Simulation summary

formula, space group, system, theory, remark, result
Si, -, "carbon-vacancy complex (C_Si–V_Si), total spin moment of 1 μB in the +1 charge state and 0 μB in the 0 charge state", r²SCAN + one-dimensional multiphonon theory with HSE06 coupling, "the spin is unsure; may be a broken-symmetry spin state; the carrier changes its orbital on the way; such values missed their lab check badly, and real capture can be far faster", direct multiphonon capture cross-section at 300 K (hole capture at charge 0) 9e-15 cm²
orthorhombic HfO2, Pca21, "substitutional titanium impurity at the hafnium site (Ti_Hf), total spin moment of 1 μB in the +1 charge state and 0 μB in the 0 charge state", r²SCAN + one-dimensional multiphonon theory with HSE06 coupling, "the same atoms are lower as another defect; one charge would lose its carrier to a band; from an extrapolated curve; near or past the s-wave limit, so it only shows fast capture; such values missed their lab check badly, and real capture can be far faster", direct multiphonon capture cross-section at 300 K (hole capture at charge 0) 3.4e-19 cm²
β-Si3N4, -, "interstitial iridium (Ir_i), total spin moment of 0 μB in the +3 charge state and 1 μB in the +2 charge state", DD-r²SCAN + one-dimensional multiphonon theory with HSE06 coupling, "the carrier changes its orbital on the way; the repulsion is overstated; such values missed their lab check badly, and real capture can be far faster", direct multiphonon capture cross-section at 300 K (hole capture at charge +2) 1.1e-23 cm²
4H-SiC, -, "substitutional palladium impurity at the silicon site (Pd_Si), Si_h site, net magnetic moment 3 μB when the charge is -1 and 2 μB when it is -2", r²SCAN + one-dimensional multiphonon theory with HSE06 coupling, "from an extrapolated curve; such values missed their lab check badly, and real capture can be far faster", direct multiphonon capture cross-section at 300 K (electron capture at charge -1) 2.7e-17 cm²
GaN, -, "boron-vacancy pair (B_Ga–V_Ga), total spin moment of 2 μB in the -1 charge state and 1 μB in the -2 charge state", r²SCAN + one-dimensional multiphonon theory with HSE06 coupling, "such values missed their lab check badly, and real capture can be far faster", direct multiphonon capture cross-section at 300 K (electron capture at charge -1) 2.3e-21 cm²
alpha-quartz SiO2, -, "substitutional germanium impurity at the silicon site (Ge_Si), total spin moment of 0 μB in the 0 charge state and 1 μB in the -1 charge state", HISS + one-dimensional multiphonon theory with HSE06 coupling, "the same atoms are lower as another defect; one vibration describes it poorly; from an extrapolated curve; such values missed their lab check badly, and real capture can be far faster", direct multiphonon capture cross-section at 300 K (electron capture at charge 0) 1.7e-20 cm²
monoclinic InGaZnO4, P2/m, "vacancy on the zinc sublattice (V_Zn), no cation disorder, net spin moment per supercell 1 μB in charge state +1 and 0 μB in charge state 0", HSE06 + one-dimensional multiphonon theory, "one charge is never the lowest (negative U); the carrier changes its orbital on the way; other routes probably dominate; such values missed their lab check badly, and real capture can be far faster", direct multiphonon capture cross-section at 300 K (electron capture at charge +1) 3.1e-15 cm²; direct multiphonon capture cross-section at 150 K (electron capture at charge +1) 6.8e-15 cm²; direct multiphonon capture cross-section at 450 K (electron capture at charge +1) 1.9e-15 cm²; direct multiphonon capture coefficient at 300 K (electron capture at charge +1) 7.3e-08 cm³/s; activation energy of the capture cross-section near 300 K (electron capture at charge +1) -0.03 eV